The reaction O-SiMe2(OMe)* + H2O → O-SiMe2(OH)* + MeOH (co-reactant's ligand exchange; following O-H* + SiMe2(OMe)2 → O-SiMe2(OMe)* + MeOH; the grafted Si is bonded to one O of the surface) on hydroxylated α-cristobalite SiO2(101) (single silanols, 4.9 OH/nm²) (1.63 nm² supercell) was studied in r²SCAN+rVV10 (remark: not checked against measurements), where its pre-reaction adsorption energy (negative = energetically favorable) equals -0.80 eV, its overall reaction energy ΔE (isolated reactants → isolated products) equals -0.02 eV, its energy change on going from infinitely separated reactants to surface-bound products, before any desorb equals -0.88 eV and its energy of desorption of the volatile reaction product equals 0.85 eV.